Within r2SCAN on r2SCAN+rVV10 geometries, Te-substituted 2H-WS2 (P63/mmc, 1% of S replaced, N_Te = 3.7×10²⁰ cm⁻³) (bulk layered material, ordered neutral dopants, lattice constants fixed at pristine r2SCAN+rVV10 values, SOC neglected) (remark: not checked against measurements) is found to have a number of free carriers per dopant in the host's bands of 0.00.